r2SCAN+rVV10 predicts that dicarbonyl(methylcyclopentadienyl)(nitrosyl)molybdenum adsorbed on bare W(110) (1.13 nm² cell) (remark: a bond of the adsorbed molecule is much longer than in the gas) has a shortest distance from the molecule's Mo to the surface's W of 2.66 Å.